Simulation summary

Task: estimate the PBEsol result for K2PCl5 (I4mm).
Answer: formation energy -1.34 eV per atom

Q: What does HSE06 give for Ti2AgH2 (I4/mmm)?
A: The formation energy is -0.24 eV per atom.

Q: What does LDA give for HfW$_4$Se$_{10}$ (P$\bar{3}$m1) (remark: doubtful: it includes the strain energy of another functional's geometry)?
A: The formation energy is -0.47 eV per atom.

Q: What does r2SCAN+D3(BJ) give for monoclinic Ga3InS2SeTe (Cm, no. 8)?
A: The formation energy is -0.63 eV per atom.

Task: estimate the r2SCAN result for ZnIn$_2$SiO$_6$ (R$\bar{3}$).
Answer: formation energy -2.00 eV per atom

Task: estimate the r2SCAN+rVV10 result for tulameenite (FePt$_2$Cu) (remark: doubtful: it includes the strain energy of another functional's geometry).
Answer: formation energy -0.28 eV per atom

Q: What does LAK give for CdZr (P4/nmm)?
A: The formation energy is -0.09 eV per atom.

Task: estimate the rVV10 result for SrOCl (C2/m).
Answer: formation energy -2.41 eV per atom

Task: estimate the HSE06 result for ScHfIr$_2$ (P4/mmm) (remark: doubtful: it includes the strain energy of another functional's geometry).
Answer: formation energy -1.13 eV per atom

Q: What does PET-OMat-S (machine-learned potential) give for Y2CoNiIn4 (Amm2)?
A: The formation energy is -0.39 eV per atom.

Task: estimate the SOGGA11 result for Sc$_2$IrNi$_3$ (R$\bar{3}$m).
Answer: formation energy -0.65 eV per atom

Task: estimate the MACE-MPA-0 (machine-learned potential) result for MnS (I-4m2) (remark: doubtful).
Answer: formation energy -0.52 eV per atom
In experiments on MnS (cubic), the formation enthalpy is -214.2 kJ/mol (298 K).